DD-r2SCAN gives a nitrogen self-interstitial adjacent to a hydrogen interstitial (N_i–H_i) in aluminum nitride (AlN) (lowest-energy configuration for each charge state) (remark: not checked against measurements) a minimum principal component of the elastic dipole tensor, charge state +1, Fermi level at the valence band maximum (positive for expansion) of 10.3 eV, an intermediate principal value of the force dipole tensor (elastic dipole, positive for dilation of the crystal) in the +1 charge state, EF at the valence band top of 16.2 eV and a P1 in the +1 charge state for EF = Ev (elastic dipole principal values ordered P1 ≥ P2 ≥ P3, positive for dilatation of the crystal) of 25.5 eV.

HSE predicts that hafnium-site silicon adjacent to oxygen-site carbon (Si_Hf–C_O) in o-HfO2 [Pca2_1] (lowest-energy configuration for each charge state) (remark: not checked against measurements) has a minimum principal component of the elastic dipole tensor, charge state +2, Fermi level at the valence band maximum (positive for expansion) of -13.7 eV, an intermediate principal value of the force dipole tensor (elastic dipole, positive for dilation of the crystal) in the +2 charge state, EF at the valence band top of -4.3 eV and a P1 in the +2 charge state for EF = Ev (elastic dipole principal values ordered P1 ≥ P2 ≥ P3, positive for dilatation of the crystal) of 18.6 eV.

DD-r2SCAN gives Co on Ga's site in beta-Ga2O3 [C2/m] (in its lowest form at each charge) (remark: the supercell may bias an open shell's anisotropy; not checked against measurements) a minimum principal component of the elastic dipole tensor, charge state -1, Fermi level at the valence band maximum (positive for expansion) of 3.6 eV, an intermediate principal value of the force dipole tensor (elastic dipole, positive for dilation of the crystal) in the -1 charge state, EF at the valence band top of 4.9 eV and a P1 in the -1 charge state for EF = Ev (elastic dipole principal values ordered P1 ≥ P2 ≥ P3, positive for dilatation of the crystal) of 6.4 eV.

HSE predicts that Pt on Si's site in zinc-blende SiGe [F-43m] (an ordered alloy, in its lowest form at each charge) (remark: the same atoms are lower as another defect; the spin is unsure; not checked against measurements) has a minimum principal component of the elastic dipole tensor for q = 0 (positive = expansive) of -4.1 eV, a P2 (q = 0), elastic dipole tensor eigenvalue with P1 ≤ P2 ≤ P3 (positive for expansion) of -4.1 eV and a largest principal value of the elastic dipole tensor in charge state 0 (positive for lattice expansion) of 9.2 eV.

HSE gives a hydrogen interstitial adjacent to a hydrogen interstitial (H_i–H_i) in hafnium zirconium oxide (HfZrO4) [Pc] (chemically ordered alloy, most stable configuration at every charge state) (remark: not checked against measurements) a minimum principal component of the elastic dipole tensor, charge state -2, Fermi level at the valence band maximum (positive for expansion) of -2.9 eV, an intermediate principal value of the force dipole tensor (elastic dipole, positive for dilation of the crystal) in the -2 charge state, EF at the valence band top of 9.8 eV and a P1 in the -2 charge state for EF = Ev (elastic dipole principal values ordered P1 ≥ P2 ≥ P3, positive for dilatation of the crystal) of 18.1 eV.

HSE predicts that zirconium-site copper (Cu_Zr) in m-ZrO2 (lowest-energy configuration for each charge state) (remark: the supercell may bias an open shell's anisotropy; not checked against measurements) has a minimum principal component of the elastic dipole tensor, charge state -2, Fermi level at the valence band maximum (positive for expansion) of -3.1 eV, an intermediate principal value of the force dipole tensor (elastic dipole, positive for dilation of the crystal) in the -2 charge state, EF at the valence band top of 3.6 eV and a P1 in the -2 charge state for EF = Ev (elastic dipole principal values ordered P1 ≥ P2 ≥ P3, positive for dilatation of the crystal) of 7.5 eV.

r²SCAN gives silicon-site chromium (Cr_Si) in beta-SiC (lowest-energy configuration for each charge state) (remark: not checked against measurements) a minimum principal component of the elastic dipole tensor, charge state +1, Fermi level at the valence band maximum (positive for expansion) of 1.5 eV, an intermediate principal value of the force dipole tensor (elastic dipole, positive for dilation of the crystal) in the +1 charge state, EF at the valence band top of 1.5 eV and a P1 in the +1 charge state for EF = Ev (elastic dipole principal values ordered P1 ≥ P2 ≥ P3, positive for dilatation of the crystal) of 2.6 eV.

HSE gives a zinc vacancy defect adjacent to oxygen-site fluorine (Vac_Zn–F_O) in zinc oxide (ZnO) (lowest-energy configuration for each charge state) (remark: not checked against measurements) a minimum principal component of the elastic dipole tensor, charge state +1, Fermi level at the valence band maximum (positive for expansion) of 6.4 eV, an intermediate principal value of the force dipole tensor (elastic dipole, positive for dilation of the crystal) in the +1 charge state, EF at the valence band top of 8.3 eV and a P1 in the +1 charge state for EF = Ev (elastic dipole principal values ordered P1 ≥ P2 ≥ P3, positive for dilatation of the crystal) of 9.2 eV.

GGA-PBEsol gives a hydrogen interstitial (H_i) in hexagonal La2O3 [P-3m1] (at the energy minimum of the migration path) (remark: a rival form or path lies close; not checked against measurements) a minimum principal component of the elastic dipole tensor, charge state +1, Fermi level at the valence band maximum (positive for expansion) of 1.2 eV, an intermediate principal value of the force dipole tensor (elastic dipole, positive for dilation of the crystal) in the +1 charge state, EF at the valence band top of 4.4 eV and a P1 in the +1 charge state for EF = Ev (elastic dipole principal values ordered P1 ≥ P2 ≥ P3, positive for dilatation of the crystal) of 8.7 eV.

HSE predicts that interstitial Zn in α-Al2O3 [R-3c] (in the lowest form on its migration path) (remark: a rival form or path lies close; not checked against measurements) has a minimum principal component of the elastic dipole tensor, charge state +2, Fermi level at the valence band maximum (positive for expansion) of 9.3 eV, an intermediate principal value of the force dipole tensor (elastic dipole, positive for dilation of the crystal) in the +2 charge state, EF at the valence band top of 9.3 eV and a P1 in the +2 charge state for EF = Ev (elastic dipole principal values ordered P1 ≥ P2 ≥ P3, positive for dilatation of the crystal) of 40.5 eV.

r²SCAN gives a nitrogen interstitial (N_i) in Si (lowest-energy configuration for each charge state) a minimum principal component of the elastic dipole tensor for q = 0 (positive = expansive) of -8.6 eV, a P2 (q = 0), elastic dipole tensor eigenvalue with P1 ≤ P2 ≤ P3 (positive for expansion) of 4.0 eV and a largest principal value of the elastic dipole tensor in charge state 0 (positive for lattice expansion) of 12.8 eV.

DD-r2SCAN predicts that magnesium-site sodium adjacent to oxygen-site fluorine (Na_Mg–F_O) in magnesium oxide (MgO) (lowest-energy configuration for each charge state) (remark: not checked against measurements) has a minimum principal component of the elastic dipole tensor for q = 0 (positive = expansive) of 4.1 eV, a P2 (q = 0), elastic dipole tensor eigenvalue with P1 ≤ P2 ≤ P3 (positive for expansion) of 6.6 eV and a largest principal value of the elastic dipole tensor in charge state 0 (positive for lattice expansion) of 6.6 eV.

HSE gives a sulfur interstitial (S_i) in Ge (at the energy minimum of the migration path) (remark: the same calculation in r2SCAN missed its lab check) a minimum principal component of the elastic dipole tensor for q = 0 (positive = expansive) of 3.7 eV, a P2 (q = 0), elastic dipole tensor eigenvalue with P1 ≤ P2 ≤ P3 (positive for expansion) of 5.5 eV and a largest principal value of the elastic dipole tensor in charge state 0 (positive for lattice expansion) of 22.8 eV.

GGA-PBEsol predicts that a lattice vacancy (Vac_Ru) in Ru (at the energy minimum of the migration path) (remark: this method missed its lab check) has a P_min, lowest principal value of the elastic dipole tensor Pij (P > 0 for expansion) of -9.0 eV, a median of the three elastic dipole tensor eigenvalues (positive when the crystal tends to expand) of -8.9 eV and a maximum eigenvalue of the elastic dipole tensor Pij (positive = expansive) of -8.9 eV.

r²SCAN predicts that gallium-site vanadium in indium gallium zinc oxide (InGaZnO4) [P2/m] (cation-ordered supercell, global-minimum configuration found per charge state) (remark: the supercell may bias an open shell's anisotropy; not checked against measurements) has a minimum principal component of the elastic dipole tensor for q = 0 (positive = expansive) of 1.2 eV, a P2 (q = 0), elastic dipole tensor eigenvalue with P1 ≤ P2 ≤ P3 (positive for expansion) of 2.1 eV and a largest principal value of the elastic dipole tensor in charge state 0 (positive for lattice expansion) of 2.4 eV.

DD-r2SCAN predicts that a phosphorus vacancy defect adjacent to an indium vacancy defect (Vac_P–Vac_In) in indium phosphide (InP) (lowest-energy configuration for each charge state) has a minimum principal component of the elastic dipole tensor, charge state +1, Fermi level at the valence band maximum (positive for expansion) of 0.3 eV, an intermediate principal value of the force dipole tensor (elastic dipole, positive for dilation of the crystal) in the +1 charge state, EF at the valence band top of 1.7 eV and a P1 in the +1 charge state for EF = Ev (elastic dipole principal values ordered P1 ≥ P2 ≥ P3, positive for dilatation of the crystal) of 4.2 eV.

GGA-PBEsol predicts that Zn on W's site next to a vacancy of W in W [Im-3m] (in the lowest form on its migration path) (remark: this method missed its lab check) has a P_min, lowest principal value of the elastic dipole tensor Pij (P > 0 for expansion) of -16.5 eV, a median of the three elastic dipole tensor eigenvalues (positive when the crystal tends to expand) of -13.2 eV and a maximum eigenvalue of the elastic dipole tensor Pij (positive = expansive) of -13.2 eV.

r²SCAN gives a sulfur interstitial (S_i) in alpha-quartz SiO2 (at the energy minimum of the migration path) (remark: a rival form or path lies close; not checked against measurements) a minimum principal component of the elastic dipole tensor, charge state -2, Fermi level at the valence band maximum (positive for expansion) of 4.3 eV, an intermediate principal value of the force dipole tensor (elastic dipole, positive for dilation of the crystal) in the -2 charge state, EF at the valence band top of 7.9 eV and a P1 in the -2 charge state for EF = Ev (elastic dipole principal values ordered P1 ≥ P2 ≥ P3, positive for dilatation of the crystal) of 12.1 eV.

r²SCAN gives interstitial As in zinc-blende GaAs [F-43m] (in its lowest form at each charge) a minimum principal component of the elastic dipole tensor, charge state -1, Fermi level at the valence band maximum (positive for expansion) of 8.9 eV, an intermediate principal value of the force dipole tensor (elastic dipole, positive for dilation of the crystal) in the -1 charge state, EF at the valence band top of 12.4 eV and a P1 in the -1 charge state for EF = Ev (elastic dipole principal values ordered P1 ≥ P2 ≥ P3, positive for dilatation of the crystal) of 17.6 eV.

DD-r2SCAN gives a hydrogen interstitial adjacent to nitrogen-site carbon (H_i–C_N) in c-BN (lowest-energy configuration for each charge state) (remark: the pair may not be bound; not checked against measurements) a minimum principal component of the elastic dipole tensor, charge state -2, Fermi level at the valence band maximum (positive for expansion) of 16.2 eV, an intermediate principal value of the force dipole tensor (elastic dipole, positive for dilation of the crystal) in the -2 charge state, EF at the valence band top of 17.2 eV and a P1 in the -2 charge state for EF = Ev (elastic dipole principal values ordered P1 ≥ P2 ≥ P3, positive for dilatation of the crystal) of 22.5 eV.

DD-r2SCAN predicts that nitrogen-site fluorine adjacent to gallium-site boron (F_N–B_Ga) in gallium nitride (GaN) (lowest-energy configuration for each charge state) (remark: not checked against measurements) has a minimum principal component of the elastic dipole tensor for q = 0 (positive = expansive) of -20.6 eV, a P2 (q = 0), elastic dipole tensor eigenvalue with P1 ≤ P2 ≤ P3 (positive for expansion) of -20.6 eV and a largest principal value of the elastic dipole tensor in charge state 0 (positive for lattice expansion) of 13.1 eV.

r²SCAN predicts that N on O's site next to N on O's site in rutile SnO2 [P42/mnm] (in its lowest form at each charge) (remark: the supercell may bias an open shell's anisotropy; not checked against measurements) has a minimum principal component of the elastic dipole tensor for q = 0 (positive = expansive) of 5.1 eV, a P2 (q = 0), elastic dipole tensor eigenvalue with P1 ≤ P2 ≤ P3 (positive for expansion) of 8.0 eV and a largest principal value of the elastic dipole tensor in charge state 0 (positive for lattice expansion) of 9.9 eV.